Calculated properties

1. SbScO3 in R3m, #160: MACE-MPA-0 (machine-learned potential) mean atomic volume 15 Å^3/atom
2. Ga2Cu2Y in P4/nmm, #129: r2SCAN meta-GGA (remark: doubtful) density of electronic states g(E) within roughly 0.2 eV on either side of the Fermi level 0.465 states/eV per atom
3. GaAgZr in P6_3/mmc, #194, fixed ZrCuGa cell: DFT (PBEsol) density of electronic states g(E) within roughly 0.2 eV on either side of the Fermi level 0.753 states/eV per atom
4. BaS6 in C2/c, #15: DFT (PBEsol) average distance from the S site to the atoms in its nearest-neighbour shell 2.050 Å
5. C2Cl3N in P2_1/c, #14, pressure: 1.5 GPa: rVV10 mean atomic volume 18 Å^3/atom
6. SmKTe2 in R-3m, #166: MS-PBEl density of electronic states g(E) within roughly 0.2 eV on either side of the Fermi level 1.097 states/eV per atom, mean Fermi velocity ⟨vF⟩ 1.126 10⁵ m/s, near-EF spin polarization 96.78 %, maximum atom-resolved spin moment 5.235 μ_B
7. C23H11F5O2S2 in P-1, #2, pressure: 2 GPa: PET-OMat-S+D3(BJ) (machine-learned potential) (remark: without LO-TO splitting) highest-frequency Γ mode without LO–TO splitting 3235 cm^-1
8. Co3NbSi5 in I-4m2, #119: HSE06 hybrid DFT mean atomic volume 13 Å^3/atom
9. Ag2Au in Immm, #71: PET-OMat-S (machine-learned potential) GH 22.90 GPa, E_Hill 63.90 GPa, VRH Poisson's ratio 0.395, longitudinal acoustic velocity (polycrystalline average) 3.212 km s⁻¹, S-wave velocity of the polycrystalline material 1.337 km s⁻¹, elastic Debye temperature θD 172.3 K
10. AlLaSe2 in Cm, #8: HSE06 hybrid DFT mean atomic volume 25 Å^3/atom
11. IrTi8 in I4/mmm, #139: PET-OMat-S (machine-learned potential) mean atomic volume 17 Å^3/atom
12. CdBH5 in C2/c, #15: r2SCAN meta-GGA average electron effective mass 0.59 m_0